DD-PBE0 on HSE06 geometries predicts that Ag_Ge in alpha-Ge (at the measured lattice, charge -2, spin 1/2, about Cs symmetry, nucleus: Ge with 3 Ge at 2.43 to 2.45 Å and 1 Ag at 2.48 Å, with the most spin) (remark: probably depends on the cell's size; sensitive to the k-mesh; the isotropic part lacks core polarization) has an isotropic component of the germanium-73 hyperfine tensor of -69.8 MHz and an anisotropic ⁷³Ge hyperfine coupling constant b (A∥ = a + 2b) of -9.95 MHz.

r2SCAN+rVV10//rev-vdW-DF2 gives SiCl₄/O-covered δ-Ni₂Si(100) (b < a < c, Ni-terminated, 7.6 O/nm²) (A = 1.05 nm²) (remark: the same calculation in rev-vdW-DF2 missed its lab check on clean surfaces; the surface itself rearranges; the layer rearranges into a lower form than its reference; may include a further rebuilding of the surface) an Ead (negative = bound) of -0.97 eV and a change in adsorption energy relative to the clean surface (positive = weaker binding) of 0.17 eV.

DFT (r2SCAN) gives a Si dangling bond (backed by two Si and one Ge, a centre of the Pb family) with added CH3 near the interface of SiO2 on Si0.75Ge0.25(001) strained to Si (0.9 Å into the Si0.75Ge0.25 from interface 1) (remark: one site in one model; the site was built around H, so may be tight; a lower structure may be missing; its depth differs with its charge; not checked against measurements) a passivation reaction energy (negative if exothermic) exchanging atoms with graphite and H2 molecules (Fermi level at mid-gap of Si0.75Ge0.25) of -1.83 eV and a CH₄-based passivation reaction energy with 1/2 H₂ by-product (negative if exothermic), Fermi energy at mid-gap of Si₀.₇₅Ge₀.₂₅ of -0.59 eV.

DFT (r2SCAN) gives a nearest-neighbor Cl_C–Ga_Si pair in 4H-SiC (4H polytype, charge -2, on the C site with 4 Si at 1.88 to 1.90 Å and the Si site with 4 C at 1.88 to 1.89 Å, atom: Ga with 3 C at 1.94 Å and 1 Cl at 2.30 Å, part of the defect) a QTAIM atomic charge of Ga in the ground state of 1.28 e.

PBEsol ΔSCF on r2SCAN+rVV10 geometries predicts that a surface W atom (bonded to 10 W, and to 2 C of the adsorbate; level with the adsorbate-free surface's top heavy atom) beside intact adsorbed (2,4-dimethylpentadienyl)(ethylcyclopentadienyl)ruthenium on bare (110)-oriented tungsten surface (coverage 0.88 × 10¹⁴ cm⁻²) (remark: its lab check passed, but had no case like this; partly dissociated, with a bond stretched by over 18%) has a BE(W 4f7/2) relative to the Fermi edge with single-line experimental calibration of 31.08 eV and an EB(W 4f7/2) − EB(substrate W 4f7/2) of -0.31 eV.

PBEsol ΔSCF on HSE06 geometries predicts that a Si atom (bonded to 2 O at 1.65 to 1.66 Å and 2 N at 1.70 to 1.71 Å; 1.6 Å from the defect's centre; 1.3 Å into the amorphous Si3N4 from the interface) at an O vacancy (charge +2; 0.2 Å into the amorphous SiO2 from the interface) in a stack of SiO₂/Si₃N₄ stack (remark: atoms' shifts narrowly missed their lab check; one small model of the interface; the defect has rebonded away from its first site; the frozen core made Si's shifts 12% too large in test molecules) has a Si 2p CLS, screening part (ref. mean line inside defect-free a-Si₃N₄) of 0.31 eV.

r2SCAN+rVV10 gives RuCp2 adsorbed on GaN(10-10), with one F on each top Ga and one H on each top N (molecular adsorption, coverage 1.01 nm⁻²) (remark: the gap nearly closes, so it's sensitive to the cell and method) a surface distortion energy of 0.01 eV, an adsorbate preparation energy of 0.01 eV, an interaction energy of the deformed adsorbate and surface of -0.64 eV and a nonlocal dispersion contribution to the adsorption energy of -0.48 eV.

hybrid DFT (HSE06) gives a nearest-neighbor Cl_O–Sr_Zr pair in m-ZrO₂ (net charge -2, electron spin 1/2, host O site with 3 bonds to Zr averaging 2.09 Å, symmetry close to C1) a total chlorine spin population of 0.01 electrons, a total oxygen spin population of 0.28 electrons, a total strontium spin population of 0.00 electrons and a total zirconium spin population of 0.71 electrons.

RPBE//r2SCAN+rVV10 predicts that the removal of one surface atom as AlCl3(g) on α-Al₂O₃(11̄02) (initially bare) after replacement of 4.1 O/nm² with 2 Cl per O (cell area 1.22 nm²) (remark: not checked against measurements; a rebuilt layer, which a real surface needn't reach; an upper bound) has a lowest removal energy found among the sites, with any ligands supplied by the surface of 1.50 eV.

RPBE//rev-vdW-DF2 gives RuOF₄* → RuF₄* + O* on Ru(0001) already carrying 4.9 × 10¹⁴ C₂H₅/cm² (A = 1.02 nm²) (remark: the layer has a lower arrangement that the search missed; the saddle has no imaginary mode on a rigid slab; the search may have missed a lower arrangement of the layer) an Ea from the adsorbed reactant of 0.21 eV and a change in transition-state energy from the clean surface, with both energies relative to the gas of 0.78 eV.

HSE06 on r2SCAN geometries predicts that an O atom (bonded to 3 Ga; 2.88 Å from the defect) at interstitial H (charge +1; as a hydroxyl; nearest metals Ga at 2.3 Å, Ga at 2.6 Å, Ga at 2.7 Å, Ga at 2.7 Å and Ga at 2.9 Å) in amorphous Ga₂O₃ (remark: such values missed their lab check; a learned potential made the glass) has a ¹⁷O QCC (C_Q) of 6.18 MHz.

PBEsol on r2SCAN geometries gives interstitial B in amorphous W₄N (largest-void insertion with ionic relaxation, mean of the per-site values) (remark: the same calculation in r2SCAN missed its lab check; a learned potential made the glass; single hops understate the barrier to diffusion) a single-hop diffusion barrier, easiest hop of 0.95 eV and a solution energy at the transition state of the lowest-barrier hop (bulk B reference) of 0.84 eV.

hybrid DFT (HSE06) predicts that a missing O atom near the interface of SiO₂ on a relaxed Si₀.₂₅Ge₀.₇₅(001) substrate (0.0 Å deep in the a-SiO₂ layer measured from interface 1, bonded to 2 Si) (remark: one site in one model) has a net magnetic moment (spin only) in charge state -2 of 0.00 Bohr magnetons and a minimum Si–Si distance across the vacancy (q = -2) of 3.81 Å.

hybrid DFT (HSE06) gives interstitial Si near the interface of HfO2/SiO2 on Si(001) (2.6 Å into the amorphous SiO2 from interface 1, the upper (001) face of Si against SiO2, bonded to 2 O at charge +2, bonded to 1 O + 2 Si at charge -2) (remark: one site in one model) a net magnetic moment (spin only) in charge state +1 of 1 Bohr magnetons, a nearest-neighbor distance of the Si atom, to O, charge state +1 of 1.715 Å, an atomic charge of Si in the intrinsic atomic orbital basis, charge state +1 of 0.64 e and a largest atomic Hirshfeld spin population, on Si, charge state +1 of 0.51 Bohr magnetons.

G0W0@r2SCAN + r2SCAN+rVV10 relaxation energies predicts that Si_Cd in cubic Cd1 Mg3 Te4 (P4̄3m, #215) (ordered alloy) (remark: spin-orbit coupling matters here, and is left out; a charge may not be stable; the host's gap may be too narrow; not converged with the cell's size; not checked against measurements) has a transition level ε(-/0) measured from the VBM of 3.18 eV.

RPBE//r2SCAN+rVV10 predicts that the reaction In(CH3)3(g) → In(CH3)2* + CH3* (dissociative adsorption) at neighbouring atoms of two dimers in one row (bare Si and bare Si) on H-terminated Si(001)-(2×1) except at the reaction site (surface supercell of 2.36 nm²) (remark: not checked against measurements) has an overall reaction energy, from the separated reactants to the product of -2.48 eV.

rev-vdW-DF2 predicts that Au on W's site in free-standing monolayer 2H-WSe2 (remark: such values missed their lab check) has a transition level ε(0/+) measured from the VBM of 0.34 eV.

PW6B95-D3(BJ)//ωB97X-D3(BJ) gives the protolysis reaction H₂O + Si(CH₃)₂(N(CH₃)₂)(OH) → CH₄ + Si(CH₃)(N(CH₃)₂)(OH)₂ in the gas phase a ΔH of reaction at 298 K of -119.1 kJ/mol.

DFT (r2SCAN) gives Cᵢ diffusion in hexagonal B2 Ti1 (P6/mmm, #191) (at the energy maximum along the (001) in-plane migration path, 2 B and 3 Ti around C) a minimum C-B distance of 1.60 Å, a minimum C-Ti distance of 1.87 Å, a distance between the C atom and the closest Ti site of the perfect lattice of 1.62 Å and a C jump distance of 0.63 Å.

LAK on r2SCAN geometries gives a Zn atom (bonded to 4 O at 1.88 to 2.14 Å) in amorphous gallium zinc oxide with an atomic Ga:Zn ratio of 2:1 (pristine structure from quench run 4) (remark: such values missed their lab check; a learned potential made the glass) a ⁶⁷Zn quadrupole coupling C_Q (eQV_zz/h) of 30.2 MHz.

DFT (r2SCAN) gives a Zn atom (bonded to 4 O; 2.45 Å from the defect) at an O vacancy holding one H (charge +1; as H on metal; the missing O was bonded to 1 Ga and 3 Zn; nearest metals Ga at 1.8 Å, Zn at 2.3 Å, Zn at 2.4 Å, Zn at 2.5 Å and Zn at 3.6 Å) in amorphous gallium zinc oxide with an atomic Ga:Zn ratio of 1:2 (remark: not checked against measurements; a learned potential made the glass; without the cell's charged background, about 0.2 eV higher per unit of positive charge; with the core hole its sign may differ) a ΔEB(Zn 1s, initial state) with respect to the pristine-film Zn average of 0.09 eV and a Zn 1s binding energy shift in the initial-state approximation, relative to the same atom without the defect of -0.33 eV.

ωB97M-V//ωB97X-D3(BJ) predicts that the gas-phase ligand exchange Mo(CH2CHCH2)Cp(CO)2 + Al(C2H5)3 → Mo(C2H5)Cp(CO)2 + Al(CH2CHCH2)(C2H5)2 (remark: not checked against measurements) has a ΔH of reaction at 298 K of 83.6 kJ/mol, a Gibbs free energy of reaction at 100 °C and 1 bar of 81.1 kJ/mol, a Gibbs free energy of reaction at 200 °C and 1 bar of 79.6 kJ/mol, a Gibbs free energy of reaction at 300 °C and 1 bar of 77.9 kJ/mol and a Gibbs free energy of reaction at 400 °C and 1 bar of 76.1 kJ/mol.

r2SCAN + Landauer transport predicts that RuAl (CsCl prototype) with Al replaced by Co at the Σ5 [001](210) STGB (solute coverage 2.51 atoms/nm²) (remark: this method missed its lab check on pure metals' clean boundaries; the functionals differ widely on the added resistance; what a magnetic solute adds depends strongly on the functional; the functionals differ on the solute's moment; may not be converged) has a RA_doped − RA_clean of 0.24 fΩ m², a resistance-area product of 2.05 fΩ m², an average probability of electron reflection of 73.3 % and an area-normalized Landauer conductance of 0.3574 ×10¹⁵ S/m².

rev-vdW-DF2 gives an ordered monolayer of the alkene C6H12 (C-H* + R-CH=CH2 → C-CH2CH2R*, R = butyl) on diamond(111) surface whose top C atoms each carry one H (Γ = 4.56 molecules nm⁻², 1/cell) (remark: this kind of calculation missed its lab check; such changes were mostly too negative) a work function change upon coating (vacuum level shift, no band bending) of -0.44 eV.